{"compound": "monoclinic Ag2ScO4", "space_group": "C2/c, monoclinic", "method": "DFT-r2SCAN", "field gradient Vzz (Sc) [×10²¹ V/m²]": -1.80, "field gradient's asymmetry (Sc)": 0.75, "quadrupole coupling size (Sc) [MHz]": 9.58, "highest NQR line (Sc) [MHz]": 1.93}
{"compound": "monoclinic AgICl", "space_group": "C2/m, monoclinic", "method": "r2SCAN+rVV10", "field gradient Vzz (Ag) [×10²¹ V/m²]": 1.84, "field gradient's asymmetry (Ag)": 0.46, "field gradient Vzz (I) [×10²¹ V/m²]": -63.5, "field gradient's asymmetry (I)": 0.88, "quadrupole coupling size (I) [MHz]": 1057, "highest NQR line (I) [MHz]": 285}
{"compound": "monoclinic Rb4N2Br3", "space_group": "C2/c, monoclinic", "method": "r2SCAN+rVV10", "field gradient Vzz (N) [×10²¹ V/m²]": 9.81, "field gradient's asymmetry (N)": 0.01, "quadrupole coupling size (N) [MHz]": 4.85, "highest NQR line (N) [MHz]": 3.65}
{"compound": "NbRuRhSn", "space_group": "I-4m2", "method": "DFT-r2SCAN", "field gradient Vzz (Nb) [×10²¹ V/m²]": -1.90, "field gradient's asymmetry (Nb)": 0.00, "quadrupole coupling size (Nb) [MHz]": 14.7, "highest NQR line (Nb) [MHz]": 2.45, "field gradient Vzz (Ru) [×10²¹ V/m²]": -2.99, "field gradient's asymmetry (Ru)": 0.00}
{"compound": "monoclinic KRhHfS3", "space_group": "P21/m, monoclinic", "method": "DFT-r2SCAN", "field gradient Vzz (Hf) [×10²¹ V/m²]": -5.65, "field gradient's asymmetry (Hf)": 0.84, "quadrupole coupling size (Hf) [MHz]": 460, "highest NQR line (Hf) [MHz]": 91.1}
{"compound": "tetragonal BaYS2F", "space_group": "P4/mmm, tetragonal", "method": "r2SCAN+rVV10", "field gradient Vzz (S) [×10²¹ V/m²]": -1.87, "field gradient's asymmetry (S)": 0.48, "quadrupole coupling size (S) [MHz]": 3.14, "highest NQR line (S) [MHz]": 1.63, "field gradient Vzz (F) [×10²¹ V/m²]": 2.17, "field gradient's asymmetry (F)": 0.00}
{"compound": "Mo2MnSnN", "space_group": "P4/mmm", "method": "DFT-r2SCAN", "field gradient Vzz (Mo) [×10²¹ V/m²]": -11.5, "field gradient's asymmetry (Mo)": 1, "quadrupole coupling size (Mo) [MHz]": 6.14, "highest NQR line (Mo) [MHz]": 1.63, "field gradient Vzz (Mn) [×10²¹ V/m²]": -6.42, "field gradient's asymmetry (Mn)": 0.00}
{"compound": "monoclinic Mg3Rh2Zn4", "space_group": "C2/m, monoclinic", "method": "DFT-r2SCAN", "field gradient Vzz (Rh) [×10²¹ V/m²]": -4.70, "field gradient's asymmetry (Rh)": 0.28}
{"compound": "orthorhombic SrLaAgS3", "space_group": "Pnma, orthorhombic", "method": "DFT-r2SCAN", "field gradient Vzz (Ag) [×10²¹ V/m²]": 2.96, "field gradient's asymmetry (Ag)": 0.26, "field gradient Vzz (Sr) [×10²¹ V/m²]": -2.01, "field gradient's asymmetry (Sr)": 0.87, "quadrupole coupling size (Sr) [MHz]": 14.8, "highest NQR line (Sr) [MHz]": 2.31}
{"compound": "tetragonal Sc2MgRh5B2", "space_group": "P4/mbm, tetragonal", "method": "DFT-r2SCAN", "field gradient Vzz (Sc) [×10²¹ V/m²]": 2.31, "field gradient's asymmetry (Sc)": 0.46, "quadrupole coupling size (Sc) [MHz]": 12.3, "highest NQR line (Sc) [MHz]": 2.58, "field gradient Vzz (Mg) [×10²¹ V/m²]": 0.18, "field gradient's asymmetry (Mg)": 0.00}
{"compound": "orthorhombic RbBa2PaS5", "space_group": "Immm, orthorhombic", "method": "r2SCAN+rVV10", "field gradient Vzz (Rb) [×10²¹ V/m²]": 2.99, "field gradient's asymmetry (Rb)": 0.45, "quadrupole coupling size (Rb) [MHz]": 9.67, "highest NQR line (Rb) [MHz]": 4.99, "field gradient Vzz (Ba) [×10²¹ V/m²]": -6.69, "field gradient's asymmetry (Ba)": 0.51}
{"compound": "orthorhombic LaIn", "space_group": "Cmcm, orthorhombic", "method": "DFT-r2SCAN", "field gradient Vzz (La) [×10²¹ V/m²]": -3.20, "field gradient's asymmetry (La)": 0.16, "quadrupole coupling size (La) [MHz]": 15.9, "highest NQR line (La) [MHz]": 3.41, "field gradient Vzz (In) [×10²¹ V/m²]": -7.44, "field gradient's asymmetry (In)": 0.81}
{"compound": "orthorhombic K2SiAs2", "space_group": "Ibam, orthorhombic", "method": "r2SCAN+rVV10", "field gradient Vzz (K) [×10²¹ V/m²]": 2.01, "field gradient's asymmetry (K)": 0.59, "quadrupole coupling size (K) [MHz]": 2.94, "highest NQR line (K) [MHz]": 1.55, "field gradient Vzz (Si) [×10²¹ V/m²]": 0.28, "field gradient's asymmetry (Si)": 0.31}
{"compound": "SrMg2Ni9", "space_group": "R-3m", "method": "DFT-r2SCAN", "field gradient Vzz (Sr) [×10²¹ V/m²]": 2.69, "field gradient's asymmetry (Sr)": 0.00, "quadrupole coupling size (Sr) [MHz]": 19.9, "highest NQR line (Sr) [MHz]": 3.31, "field gradient Vzz (Mg) [×10²¹ V/m²]": 0.14, "field gradient's asymmetry (Mg)": 0.00}
{"compound": "In2Ga", "space_group": "I4/mcm", "method": "DFT-r2SCAN", "field gradient Vzz (In) [×10²¹ V/m²]": 1.37, "field gradient's asymmetry (In)": 0.08, "quadrupole coupling size (In) [MHz]": 25.6, "highest NQR line (In) [MHz]": 4.27, "field gradient Vzz (Ga) [×10²¹ V/m²]": -0.45, "field gradient's asymmetry (Ga)": 0.00}
{"compound": "tetragonal ZrPd2", "space_group": "I4/mmm, tetragonal", "method": "DFT-r2SCAN", "field gradient Vzz (Zr) [×10²¹ V/m²]": 0.48, "field gradient's asymmetry (Zr)": 0.00, "quadrupole coupling size (Zr) [MHz]": 2.05, "highest NQR line (Zr) [MHz]": 0.616}
{"compound": "monoclinic SrMg11Ag", "space_group": "C2/m, monoclinic", "method": "DFT-r2SCAN", "field gradient Vzz (Sr) [×10²¹ V/m²]": 1.00, "field gradient's asymmetry (Sr)": 0.03, "quadrupole coupling size (Sr) [MHz]": 7.38, "highest NQR line (Sr) [MHz]": 1.23}
{"compound": "monoclinic C2H12O4S", "space_group": "P21/c, monoclinic", "method": "r2SCAN+rVV10", "field gradient Vzz (S) [×10²¹ V/m²]": -20.5, "field gradient's asymmetry (S)": 0.41, "quadrupole coupling size (S) [MHz]": 34.5, "highest NQR line (S) [MHz]": 17.7}
{"compound": "orthorhombic LaAl3", "space_group": "Cmcm, orthorhombic", "method": "DFT-r2SCAN", "field gradient Vzz (La) [×10²¹ V/m²]": 2.04, "field gradient's asymmetry (La)": 0.89, "quadrupole coupling size (La) [MHz]": 10.1, "highest NQR line (La) [MHz]": 1.99}
{"compound": "tetragonal ZrCuGeAs", "space_group": "P4/nmm, tetragonal", "method": "DFT-r2SCAN", "field gradient Vzz (As) [×10²¹ V/m²]": 8.86, "field gradient's asymmetry (As)": 0.00, "quadrupole coupling size (As) [MHz]": 66.6, "highest NQR line (As) [MHz]": 33.3}
{"compound": "tetragonal Sc2NiPd", "space_group": "P4/mmm, tetragonal", "method": "DFT-r2SCAN", "field gradient Vzz (Sc) [×10²¹ V/m²]": -0.07, "field gradient's asymmetry (Sc)": 0.00, "quadrupole coupling size (Sc) [MHz]": 0.355, "highest NQR line (Sc) [MHz]": 0.076, "field gradient Vzz (Ni) [×10²¹ V/m²]": 0.72, "field gradient's asymmetry (Ni)": 0.00}
{"compound": "LaMn2Ge2", "space_group": "I4/mmm", "method": "DFT-r2SCAN", "field gradient Vzz (La) [×10²¹ V/m²]": 0.56, "field gradient's asymmetry (La)": 0.00, "quadrupole coupling size (La) [MHz]": 2.80, "highest NQR line (La) [MHz]": 0.600, "field gradient Vzz (Mn) [×10²¹ V/m²]": -0.26, "field gradient's asymmetry (Mn)": 0.45}
{"compound": "BaYPdSe3", "space_group": "Pnma", "method": "r2SCAN+rVV10", "field gradient Vzz (Ba) [×10²¹ V/m²]": 3.49, "field gradient's asymmetry (Ba)": 0.84, "quadrupole coupling size (Ba) [MHz]": 19.9, "highest NQR line (Ba) [MHz]": 11.1, "field gradient Vzz (Y) [×10²¹ V/m²]": 1.92, "field gradient's asymmetry (Y)": 0.58}
{"compound": "KV4O10", "space_group": "Cmcm", "method": "r2SCAN+U", "field gradient Vzz (K) [×10²¹ V/m²]": 0.17, "field gradient's asymmetry (K)": 0.20, "quadrupole coupling size (K) [MHz]": 0.242, "highest NQR line (K) [MHz]": 0.122}
{"compound": "hexagonal EuIn2As2", "space_group": "P63/mmc, hexagonal", "method": "r2SCAN+rVV10", "field gradient Vzz (Eu) [×10²¹ V/m²]": 2.89, "field gradient's asymmetry (Eu)": 0.00, "quadrupole coupling size (Eu) [MHz]": 63.0, "highest NQR line (Eu) [MHz]": 18.9, "field gradient Vzz (In) [×10²¹ V/m²]": -10.1, "field gradient's asymmetry (In)": 0.00}
{"compound": "MnPt15Zn4", "space_group": "P4/mmm", "method": "DFT-r2SCAN", "field gradient Vzz (Mn) [×10²¹ V/m²]": -0.39, "field gradient's asymmetry (Mn)": 0.00, "quadrupole coupling size (Mn) [MHz]": 3.10, "highest NQR line (Mn) [MHz]": 0.931}
{"compound": "CsFe2F6", "space_group": "Pnma", "method": "r2SCAN+U", "field gradient Vzz (Cs) [×10²¹ V/m²]": 2.10, "field gradient's asymmetry (Cs)": 0.03, "quadrupole coupling size (Cs) [MHz]": 0.174, "highest NQR line (Cs) [MHz]": 0.037}
{"compound": "orthorhombic Cu2NiS4", "space_group": "Imma, orthorhombic", "method": "DFT-r2SCAN", "field gradient Vzz (Ni) [×10²¹ V/m²]": -2.31, "field gradient's asymmetry (Ni)": 0.29, "quadrupole coupling size (Ni) [MHz]": 9.05, "highest NQR line (Ni) [MHz]": 4.59}
{"compound": "tetragonal Mg2CoH5", "method": "DFT-r2SCAN", "field gradient Vzz (Co) [×10²¹ V/m²]": -7.81, "field gradient's asymmetry (Co)": 0.00, "quadrupole coupling size (Co) [MHz]": 79.3, "highest NQR line (Co) [MHz]": 17.0}
{"compound": "YAuSi2", "space_group": "Cmcm", "method": "DFT-r2SCAN", "field gradient Vzz (Y) [×10²¹ V/m²]": -1.34, "field gradient's asymmetry (Y)": 0.98}
{"compound": "rhombohedral Rb3(CO3)F", "space_group": "R-3c, rhombohedral", "method": "DFT-r2SCAN", "field gradient Vzz (Rb) [×10²¹ V/m²]": 4.12, "field gradient's asymmetry (Rb)": 0.92, "quadrupole coupling size (Rb) [MHz]": 13.3, "highest NQR line (Rb) [MHz]": 7.52, "field gradient Vzz (C) [×10²¹ V/m²]": 3.07, "field gradient's asymmetry (C)": 0.00}
{"compound": "monoclinic LiMgBrCl2", "space_group": "P21/m, monoclinic", "method": "r2SCAN+rVV10", "field gradient Vzz (Li) [×10²¹ V/m²]": 0.03, "field gradient's asymmetry (Li)": 0.03, "quadrupole coupling size (Li) [MHz]": 0.029, "highest NQR line (Li) [MHz]": 0.014, "field gradient Vzz (Mg) [×10²¹ V/m²]": -0.48, "field gradient's asymmetry (Mg)": 0.66}